Calculated properties

Task: estimate the r²SCAN result for an In atom (bonded to 6 O; 2.43 Å from the defect) at an O vacancy (charge 0; the missing O was bonded to 1 In and 3 Ga; nearest metals Ga at 1.4 Å, Ga at 1.5 Å, Ga at 2.4 Å, In at 2.4 Å and Ga at 3.2 Å) in a-InGaZnO (In:Ga:Zn = 1:3:2) (remark: such values missed their lab check, which had only other elements; a learned potential made the glass).
Answer: quadrupole coupling constant C_Q of ¹¹⁵In -186 MHz and η$_Q$ 0.55